DFT results

compound & system & theory & remark & minimum bond distance r_min(Ti–O) [Å] & Ti-O bond length (max) [Å] & bond length between surface Ti and adsorbate N [Å] \\
\hline
hydroxylated anatase TiO2(001) slab with 4.7 terminally bound OH per nm² of surface & surface Ti atom (bonded to 5 O, and to N of the adsorbate; 1.5 Å below the adsorbate-free surface's top heavy atom) beside intact adsorbed NEt3, coverage 0.78 per nm² & r²SCAN+rVV10 & the real surface's full reconstruction is left out; at best metastable, as a reacted form is lower & 1.82 & 2.02 & 2.52 \\